cubic Zr<sub>6</sub>Rh<sub>16</sub>Si<sub>7</sub> (space group Fm-3m, cubic) by DFT-r2SCAN → reflectivity at 450 nm 57 %, reflectivity at 550 nm 57 %, reflectivity at 633 nm 57 %, reflectivity at 650 nm 57 %
tetragonal CaNiGeSi<sub>2</sub> (space group I4mm, tetragonal) by DFT-r2SCAN → reflectivity at 450 nm 57 %, reflectivity at 550 nm 53 %, reflectivity at 633 nm 51 %, reflectivity at 650 nm 52 %